According to Eliashberg theory (on r2SCAN's linear response, with PBEsol's spin-orbit correction), Sc₂BiO in P4/nmm has a product of λ and the phonons' mean square energy in r2SCAN, with any correction for spin-orbit coupling of 273 meV² and a logarithmic mean energy of the phonons that couple in r2SCAN, with any correction for spin-orbit coupling of 17.8 meV.
According to r2SCAN, δ′-Ti2N in I41/amd has a product of λ and the phonons' mean square energy in r2SCAN, with any correction for spin-orbit coupling of 457 meV² and a logarithmic mean energy of the phonons that couple in r2SCAN, with any correction for spin-orbit coupling of 26.5 meV.
According to Eliashberg theory (on r2SCAN's linear response, with PBEsol's spin-orbit correction), Sc₂BiSe in R3̄m has a product of λ and the phonons' mean square energy in r2SCAN, with any correction for spin-orbit coupling of 145 meV² and a logarithmic mean energy of the phonons that couple of 15.4 meV.
According to r2SCAN, Nb₅As₄ in I4/m has a product of λ and the phonons' mean square energy in r2SCAN, with any correction for spin-orbit coupling of 160 meV² and a logarithmic mean energy of the phonons that couple of 19.7 meV.
According to r2SCAN, Zr₅Ge₃ in P6₃/mcm has a product of λ and the phonons' mean square energy in r2SCAN, with any correction for spin-orbit coupling of 107 meV² and a logarithmic mean energy of the phonons that couple in r2SCAN, with any correction for spin-orbit coupling of 18.0 meV.
According to Eliashberg theory (on r2SCAN's linear response, with PBEsol's spin-orbit correction), Hf3BN2 in Immm has a product of λ and the phonons' mean square energy in r2SCAN, with any correction for spin-orbit coupling of 925 meV² and a logarithmic mean energy of the phonons that couple in r2SCAN, with any correction for spin-orbit coupling of 31.4 meV.
At the Eliashberg theory (on r2SCAN's linear response, with PBEsol's spin-orbit correction) level, IrGe₄ in P3₁21 shows a product of λ and the phonons' mean square energy in r2SCAN, with any correction for spin-orbit coupling of 152 meV² and a logarithmic mean energy of the phonons that couple in r2SCAN, with any correction for spin-orbit coupling of 15.3 meV.
At the r2SCAN level, Y₃GaN in Pm3̄m shows a product of λ and the phonons' mean square energy in r2SCAN, with any correction for spin-orbit coupling of 174 meV² and a logarithmic mean energy of the phonons that couple in r2SCAN, with any correction for spin-orbit coupling of 19.2 meV.
At the r2SCAN level, NiBe3 in P3m1 shows a product of λ and the phonons' mean square energy in r2SCAN, with any correction for spin-orbit coupling of 571 meV² and a logarithmic mean energy of the phonons that couple of 39.3 meV.
According to r2SCAN, Pd₆Ag₂P in Fm3̄m has a product of λ and the phonons' mean square energy in r2SCAN, with any correction for spin-orbit coupling of 62 meV² and a logarithmic mean energy of the phonons that couple in r2SCAN, with any correction for spin-orbit coupling of 10.5 meV.
At the r2SCAN level, Ba4LaO5 in I4 shows a product of λ and the phonons' mean square energy in r2SCAN, with any correction for spin-orbit coupling of 199 meV² and a logarithmic mean energy of the phonons that couple of 19.4 meV.
According to r2SCAN, NiCu₇ in Fm3̄m has a product of λ and the phonons' mean square energy in r2SCAN, with any correction for spin-orbit coupling of 44 meV² and a logarithmic mean energy of the phonons that couple in r2SCAN, with any correction for spin-orbit coupling of 19.0 meV.